DFT results

LaRhAgGa₂ (space group P4/nmm) by DFT-r2SCAN → lanthanum 5d density of states at the Fermi energy per eV per lanthanum atom 0.80, lanthanum 4f density of states at the Fermi energy per eV per lanthanum atom 0.090, rhodium 4d density of states at the Fermi energy per eV per rhodium atom 0.29, silver 4d density of states at the Fermi energy per eV per silver atom 0.077, gallium 4s density of states at the Fermi energy per eV per gallium atom 0.048, gallium 4p density of states at the Fermi energy per eV per gallium atom 0.51